Relaxed structures from a DFT study of Mo at the coincidence interface of Cu(111) with β-Si3N4(0001)

They can include metastable forms and reference structures, such as a clean host or a free molecule. Learned potentials proposed many of the starting structures, and made any amorphous part.

A slab (Cu60MoN32Si24, net moment 2 μB), relaxed in r2SCAN with the first 23 atoms held:
117
Lattice="7.5849 0 0 -3.7924 6.5687 0 0 0 37.65" pbc="T T F"
N 2.398 0.211 15.464
N 6.218 1.977 15.464
Si 0.215 2.674 15.516
N 0.006 4.386 15.549
N 2.779 4.402 15.464
Si -1.581 5.061 15.516
Si 1.384 5.423 15.516
Si 2.376 1.151 16.909
Si 5.415 1.488 16.909
N 1.024 2.183 16.947
N 3.798 2.197 16.91
Si 3.604 3.951 16.909
N -2.411 4.607 16.947
N 1.406 6.37 16.947
Cu 0.073 2.856 18.585
Cu -1.353 5.094 18.585
Cu 1.298 5.21 18.585
Cu 3.698 0.677 18.944
Cu 5.165 2.87 18.944
Cu 2.532 3.043 18.944
Cu 1.276 0.68 18.962
Cu 6.373 0.77 18.962
Cu 3.747 5.14 18.962
Mo -0.369 4.105 5.601
N 0.809 5.358 5.771
Si 0.383 1.829 6.704
Si -2.426 5.347 6.677
N 1.602 0.495 6.762
N 6.322 1.205 6.751
N 3.388 4.959 6.778
Si 2.073 6.04 6.78
N 3.779 2.207 7.999
Si 2.338 1.224 8.184
Si 5.339 1.46 8.207
Si 3.67 3.942 8.188
N -2.28 4.515 8.248
N 1.021 2.331 8.273
N 1.287 6.323 8.293
N 2.386 0.245 9.626
N 6.183 1.968 9.639
N 2.816 4.4 9.635
Si 0.171 2.701 9.683
N 0.007 4.393 9.75
Si -1.544 5.084 9.671
Si 1.387 5.381 9.696
Si 2.399 1.173 11.101
Si 5.378 1.505 11.111
N 0.991 2.174 11.126
N 3.794 2.197 11.081
Si 3.611 3.917 11.106
N -2.404 4.636 11.121
N 1.429 6.354 11.135
N 2.396 0.228 12.559
N 6.202 1.973 12.565
Si 0.202 2.673 12.587
N 0.006 4.387 12.608
N 2.794 4.395 12.562
Si -1.577 5.073 12.582
Si 1.392 5.415 12.59
Si 2.409 1.168 14.016
Si 5.382 1.509 14.019
N 1.007 2.18 14.037
N 3.797 2.196 14.039
Si 3.604 3.913 14.018
N -2.405 4.622 14.036
N 1.416 6.358 14.039
Cu 0.004 4.388 20.654
Cu -1.215 2.216 20.94
Cu 1.266 2.21 20.926
Cu -2.512 4.384 20.927
Cu 2.494 4.416 20.939
Cu -1.267 6.529 20.94
Cu 1.258 6.568 20.928
Cu 0.004 0.009 20.982
Cu 3.796 2.198 20.958
Cu 0.001 1.478 23.006
Cu 2.521 1.461 22.988
Cu 5.066 1.472 22.989
Cu -1.251 3.671 22.96
Cu 1.244 3.67 22.956
Cu 3.782 3.67 22.988
Cu -2.528 5.844 23.007
Cu -0.002 5.833 22.96
Cu 2.519 5.851 23.005
Cu 3.791 0.738 25.037
Cu -0.003 2.938 25.05
Cu 2.515 2.932 25.035
Cu 5.052 2.939 25.037
Cu 1.252 5.122 25.049
Cu 1.253 0.743 25.062
Cu 6.318 0.739 25.062
Cu -1.266 5.118 25.051
Cu 3.789 5.127 25.061
Cu 2.518 0.013 27.103
Cu 5.046 0.013 27.111
Cu 7.574 0.015 27.142
Cu -1.273 2.207 27.1
Cu 1.252 2.208 27.111
Cu 3.781 2.204 27.096
Cu -2.536 4.396 27.112
Cu -0.011 4.394 27.125
Cu 2.516 4.396 27.1
Cu 2.496 1.466 29.137
Cu 5.059 1.468 29.137
Cu 3.776 3.686 29.137
Cu -0.017 1.514 29.185
Cu -1.264 3.675 29.186
Cu 1.233 3.678 29.188
Cu -2.513 5.841 29.184
Cu -0.016 5.838 29.186
Cu 2.482 5.836 29.187
Cu 1.246 0.747 31.134
Cu 6.307 0.744 31.136
Cu 3.778 0.789 31.123
Cu 2.552 2.914 31.124
Cu 5.004 2.914 31.123
Cu 3.78 5.128 31.135
